DFT results

YbZnPb (P63mc)
functional: DFT (r2SCAN)
mean imaginary part of the interband dielectric function from 800 to 2500 nm: 25